Calculations on O_i in a-In-Ga-Zn-O (In:Ga:Zn = 1:4:1) (site with a peroxide configuration at q = 0, O–Ga bonds of 1.92 and 1.95 Å on one O, O–Zn of 2.07 Å and O–In of 2.25 Å on the other) with HSE06 (remark: a learned potential made the glass; not checked against measurements, and a related check on crystals missed; one site in one model) yield an ε(−2/0) − Ev of 1.83 eV.

With transition-state theory on HSE06-D3(BJ)//r²SCAN+rVV10, we obtain for benzaldehyde adsorbed on methylated amorphous SiO2 (a model of SiOCH), with 2.8 Si-CH3 and 1.4 OH per nm² (1.45 nm² cell) (remark: not checked against measurements; a lower, reacted state exists; one patch of a glass that a learned potential made; the slab may have a lower form) an activation energy for molecular desorption from the Arrhenius equation at 250 °C of 0.80 eV, a 150 °C rate constant for desorption as the intact molecule, as log10(k/s⁻¹) of 8.0, a 250 °C rate constant for desorption as the intact molecule, as log10(k/s⁻¹) of 9.9, a 350 °C rate constant for desorption as the intact molecule, as log10(k/s⁻¹) of 11.1 and a 450 °C rate constant for desorption as the intact molecule, as log10(k/s⁻¹) of 11.9.

With LAK on r²SCAN geometries, we obtain for a Zn atom (bonded to 4 O; 3.55 Å from the defect) at an O vacancy (charge +2; the missing O was bonded to 3 In; nearest metals In at 2.1 Å, In at 2.2 Å, In at 2.6 Å, In at 2.7 Å and Zn at 3.6 Å) in non-crystalline In–Ga–Zn oxide with [In]:[Ga]:[Zn] = 3:1:2 (remark: such values missed their lab check; a learned potential made the glass) a ⁶⁷Zn C_Q of 24.9 MHz.

With ωB97X-D3(BJ), we obtain for gaseous BHEt (name: ethylhydridoboron) a zero-point energy of 2.008 eV.

Calculations on a Ge dangling bond (backed by two Si and one Ge) near the interface of SiO2 on relaxed Si0.5Ge0.5(001) (0.9 Å into the Si0.5Ge0.5 from interface 1, total charge 0, reaction: Ge• + H2O → Ge-OH + H) with HISS (remark: one path at one site in one model; the released atom ends up bonded, not free; not checked against measurements) yield a formation energy of the initial state from the neutral dangling bond and gas-phase H2O of -0.03 eV and a transition-state energy relative to the isolated neutral dangling bond and gas-phase H2O of 1.20 eV.

Calculations on the gas-phase dissociative electron attachment e⁻ + SbCl2(NHMe) → SbCl2⁻ + NHMe with B2GP-PLYP-D3(BJ)//ωB97X-D3(BJ) (remark: not checked against measurements; a ground state's spin is unsure) yield a thermochemical threshold at 0 K of 0.83 eV.

With transition-state theory with Eckart tunneling on r²SCAN-D4//ωB97X-D3(BJ), we obtain for the gas-phase abstraction reaction of BBr3 with SiH3 to give BBr2 and SiH3Br a log10 of the bimolecular rate constant in cm³/(molecule·s) at 100 °C (high-pressure limit) of -16.1, a log10 of the bimolecular rate constant in cm³/(molecule·s) at 200 °C (high-pressure limit) of -15.6, a log10 of the bimolecular rate constant in cm³/(molecule·s) at 300 °C (high-pressure limit) of -15.2 and a log10 of the bimolecular rate constant in cm³/(molecule·s) at 400 °C (high-pressure limit) of -14.9.

With optB88-vdW//rev-vdW-DF2, we obtain for the elementary step BO(ads) → B(ads) + O(ads) on the Si-terminated (011) surface of MnP-type RhSi (axes b < a < c) (remark: not checked against measurements) an energy of reaction with all species adsorbed separately of 2.34 eV.

With r²SCAN + transition-state theory with r²SCAN vibrations, we obtain for the Al vacancy on Al/Ta-terminated D022 Al3Ta(112) (surface reconstruction not considered) (remark: this method missed its lab check on pure metals' adatoms; its lowest form is Ta vacancy plus Ta on Al's site) a log10 D of the defect itself, not weighted by its concentration, in cm²/s at 300 °C across [11-1] of -17.6, a log10(δD_s / cm³ s⁻¹) at 100 °C across [11-1], stoichiometric crystal of -50.3, a log10(δD_s / cm³ s⁻¹) at 300 °C across [11-1], stoichiometric crystal of -35.8 and a log10(δD_s / cm³ s⁻¹) at 400 °C across [11-1], stoichiometric crystal of -31.8.

With rev-vdW-DF2, we obtain for CHNH2 adsorbed on Ni(111) a minimum adsorbate–surface C–Ni distance of 1.89 Å, a minimum adsorbate–surface N–Ni distance of 1.97 Å, a length of the C–H bond in the adsorbed state of 1.10 Å, a length of the C–N bond in the adsorbed state of 1.47 Å and a length of the N–H bond in the adsorbed state of 1.03 Å.

Calculations on CF adsorbed on Ru(0001), with a full layer of H in fcc hollows (coverage 0.99 per nm², intact) with RPBE (remark: not checked against measurements; at best metastable, as a reacted form is lower in r2SCAN+rVV10; a bond of the surface opens) yield an electronic adsorption energy ΔE_ads, exothermic negative of -3.62 eV.

With scalar-relativistic LDA, we obtain for an isolated system of one neutral nickel atom and one neutral rhenium atom (lowest state found, head-on (180° c.m. scattering), c.m. energies) (remark: not checked against measurements) a minimum internuclear distance at a collision energy of 300 eV of 0.852 Å, a minimum internuclear distance at a collision energy of 1000 eV of 0.646 Å and a minimum internuclear distance at a collision energy of 3000 eV of 0.4728 Å.

Calculations on the 24 In atoms in amorphous InGaZnO4 with a low mass density of 5.24 g cm⁻³ (quenched sample no. 7, free of defects) with LAK on r²SCAN geometries (remark: such values missed their lab check, which had only other elements; a learned potential made the glass) yield an avg. ¹¹⁵In QCC magnitude (C_Q, all sites) of 204 MHz, a ⟨abs(C_Q)⟩ of ¹¹⁵In over the 4 sites with 4 In–O bonds each of 279 MHz, a ⟨abs(C_Q)⟩ of ¹¹⁵In over the 14 sites with 5 In–O bonds each of 192 MHz and a ⟨abs(C_Q)⟩ of ¹¹⁵In over the 6 sites with 6 In–O bonds each of 180 MHz.

With detailed balance with unit sticking on r²SCAN+rVV10//rev-vdW-DF2, we obtain for Si3H8(ads) on NbSi2(10-12) with Si termination (remark: the same calculation in rev-vdW-DF2 missed its lab check on binding energies; some starts fell apart, so it may be short-lived) a log10(kd/s⁻¹) for desorption at 200 °C of 1.9, a log10(kd/s⁻¹) for desorption at 300 °C of 4.9 and a log10(kd/s⁻¹) for desorption at 400 °C of 7.0.

With r2SCAN, we obtain for a complex of boron at a substitutional site and platinum at a substitutional site in diamond cubic Si [#227] (charge -1, Cs symmetry, local vibrational mode: the 2nd highest of 3) (remark: less sure, as it changed much in a smaller cell) a harmonic vibrational frequency of 538 cm^-1 and a mode wavenumber in the harmonic approximation (defect B as B-10 rather than B-11) of 554 cm^-1.

With r²SCAN-D4//ωB97X-D3(BJ), we obtain for the gas-phase dissociative electron attachment e⁻ + Hacac → CH3C(O)CHC(CH2)OH⁻ + H (parent molecule: acetylacetone (enol)) (remark: not checked against measurements) a thermochemical threshold at 0 K of 1.75 eV.